Calculated properties

CH2 on hydroxylated α-cristobalite SiO2(101) with 4.9 Q3 silanols per nm², coverage 0.61 per nm², intact; r²SCAN+rVV10 (remark: at best metastable, as a reacted form is lower in r2SCAN+rVV10); deformation energy of the substrate: 2.35 eV; adsorbate strain energy (distortion/interaction analysis): 0.25 eV; E_int between the deformed adsorbate and surface: -3.13 eV; dispersion component of the adsorption energy from the nonlocal correlation functional: -0.15 eV; zero-point energy change upon adsorption (ΔZPE): 0.29 eV; maximum harmonic frequency of the adsorbate: 3195 cm^-1
low-density amorphous InGaZnO4 (4.75 g/cm³), Zn atom (neighbours O at 1.96, 1.97, 2.02 and 2.11 Å; nearest metal Zn at 2.99 Å; 4.05 Å from the defect) at an O vacancy (charge +1; the missing O was bonded to 1 In, 1 Ga and 1 Zn; nearest metals In at 1.8 Å, Zn at 2.0 Å, Ga at 2.8 Å, In at 3.6 Å and Zn at 4.0 Å); DFT-r2SCAN (remark: not checked against measurements; a learned potential made the glass; the isotropic part lacks core polarization; this form is never the stable one in HSE06); ⁶⁷Zn Fermi contact coupling constant: -5.6 MHz; ⁶⁷Zn hyperfine principal value (smallest in magnitude): -5.3 MHz; ⁶⁷Zn HFC tensor principal value of intermediate magnitude: -5.5 MHz; principal ⁶⁷Zn HFCC (largest in magnitude): -5.9 MHz